At the HSE06 + transition-state theory with r2SCAN prefactors level, vacancy–hydrogen complex with two H in one V_O in low-density amorphous InGaZnO4 (4.75 g/cm³) (mean over sites) (remark: a learned potential made the glass; not checked against measurements) shows a log₁₀ Γ (Γ in s⁻¹), minimum-barrier H hop between metal sites, charge 0, T = 100 °C of 4.3, a log₁₀ Γ (Γ in s⁻¹), minimum-barrier H hop between metal sites, charge 0, T = 250 °C of 6.8 and a log₁₀ Γ (Γ in s⁻¹), minimum-barrier H hop between metal sites, charge 0, T = 400 °C of 8.1.